Calculated properties

| Crystal | Symmetry | Case | Theory | Result |
|---|---|---|---|---|
| GeSiP2Cl2 | Pmm2 | - | r²SCAN+D3(BJ) | atomic volume 23.6 Å³/atom |
| BaHfAl4 | F-43m, #216 | -1% biaxial strain in the (111) plane | PBEsol | mean density of states in a window of roughly ±0.2 eV centred on E_F 0.724 states/eV per atom |
| CdPbSeTe | P3m1, #156 | - | MACE-MPA-0 (machine-learned potential) | E_f -0.41 eV per atom |
| MoW3Se8 | - | sheet, +3% biaxial strain in its plane | PBE | ionization potential (IP) 5.23 eV |
| Cs2TlVO4 | P2_1/m, #11 | - | r2SCAN | maximum atom-resolved spin moment 0.000 Bohr magnetons |
| Mo4S5Se3 | P3m1 | +1% biaxial strain in the (0001) plane | r²SCAN+D3(BJ) | minimum optical phonon frequency ω_min at the Γ point (imaginary modes negative) 18.66 cm-1 |
| NbTi3Al4 | Pmmm | on the lattice of NbTi3Si4 | PBEsol | mean density of states in a window of roughly ±0.2 eV centred on E_F 0.747 states/eV per atom |
| Li2Co3TaO8 | R-3m, #166 | +2% uniaxial strain along [0001] | WC | calculated minimum direct band gap 0.927 eV |